Computed values

## Ag2Zn2SiO5 [P63, No. 173]
r2SCAN results
density: 5.74 g/cm³
energy above competing phases: 64 meV/atom
cohesive energy: 4.32 eV/atom

## HfTa2N4H2 [R-3m, No. 166]
PBEsol results
bulk modulus: 103 GPa

## CsRa4B3N6 [Im-3m, No. 229]
r2SCAN results
density: 6.41 g/cm³
energy above competing phases: 59 meV/atom
cohesive energy: 4.80 eV/atom

## Mn4Cu [I4/mmm], (107) surface
r2SCAN results
surface energy: 1.8 J/m²

## AuGaSiF6 [P21/c, No. 14]
r2SCAN results
formation energy: -2.7 eV per atom

## ScOsO4 [P-421m, No. 113]
r2SCAN results
formation energy: -2.3 eV per atom

## Nb3O [R-3c, No. 167]
the RPA on formation and cohesion (on r²SCAN's orbitals) results
formation energy by the RPA: -0.95 eV per atom
cohesive energy by the RPA: 6.79 eV per atom

## Mg7Sc5Ti6S24 [P-3m1, No. 164]
r2SCAN results
formation energy: -1.8 eV per atom

## La3Fe4Sn13 [Pm-3n, No. 223]
r2SCAN results
bulk modulus: 65 GPa

## In3Te4Br [C2, No. 5]
rev-vdW-DF2 results
volume: 36 Å³ per atom

## FeBSe3 [C2/m, No. 12]
r²SCAN+rVV10 results
net magnetic moment: 0.0 μB per atom

## MnRuO3(SO4) [P-1, No. 2]
r²SCAN+U+rVV10 results
formation energy: -1.4 eV per atom

## ScAsO4 [P2/c]
r2SCAN results
net magnetic moment: 0.0 μB per atom

## ReRhP2 [P21/m, No. 11]
r²SCAN+rVV10 results
volume: 14 Å³ per atom

## NiIn2Sb3 [P2, No. 3]
r²SCAN+rVV10 results
volume: 29 Å³ per atom

## KBiRe2O6 [Pmn21, No. 31]
derived from the RPA on the spins' coupling (on r²SCAN+U's orbitals) results
lead of the best antiparallel order over parallel spins by the RPA: 459 meV per magnetic atom

## bilayer Ruddlesden-Popper Sr3Mo2O7, bands: r2scan, kelvin: 600
r²SCAN+DMFT on the frontier bands at 600 K results
instantaneous local moment along one axis by DMFT on the frontier bands: 1.55 μB

## MgW2N4 [R-3m]
r2SCAN results
bulk modulus: 310 GPa

## InAlSnO5 [P21/c, No. 14]
r²SCAN+rVV10 results
density: 5.89 g/cm³
energy above competing phases: 115 meV/atom
cohesive energy: 5.28 eV/atom

## HgCdTeSe [R3m, No. 160]
r²SCAN+rVV10 results
net magnetic moment: 0.0 μB per atom

## Ir3BSb [P1]
r²SCAN+rVV10 results
volume: 15 Å³ per atom

## Fe3V2O8 [Cmc21]
HSE06 results
calculated least direct gap: 2.01 eV
density: 4.79 g/cm³
energy above competing phases: 28 meV/atom

## Ca9SiSb2N2 [P-3m1, No. 164], start: r²SCAN
GW (G0W0 from r²SCAN) results
calculated band gap: 0.9 eV

## La2MgAl [Fm-3m]
r2SCAN results
formation energy: -0.3 eV per atom

## Sn2BiF [P-62c]
r²SCAN+rVV10 results
density: 6.54 g/cm³
energy above competing phases: 168 meV/atom
cohesive energy: 3.34 eV/atom

## CuTa2Se5 [Cmcm, No. 63], spin polarisation off
r²SCAN+rVV10 results
density: 7.55 g/cm³
cohesive energy: 5.03 eV/atom
states at Fermi level: 0.469 per eV per atom

## Ga5P3Se2S [Pmm2, No. 25]
HSE06 results
calculated band gap: 2.4 eV

## Ti2Si2O7 [C2/m, No. 12]
HSE06 results
largest atomic moment: 0.71 μB
magnetisation: 0.00 T
lead of parallel spins over the best other order: -6 meV per magnetic atom

## LaCu2O4 [C2/c, No. 15]
r2SCAN results
bulk modulus: 158 GPa

## arsenolite (As4O6) [Fd-3m]
r2SCAN results
shear modulus: 8 GPa
Young's modulus: 18 GPa
measured: As4O6 (amorphous): shear modulus = 4.5 GPa, Young's modulus = 11.9 GPa

## SrLa2NiTe5 [P21/m, No. 11]
r2SCAN results
remark: the magnetic order is undecided
net magnetic moment: 0.0 μB per atom

## VTcO4 [I41md, No. 109]
r2SCAN results
formation energy: -2.2 eV per atom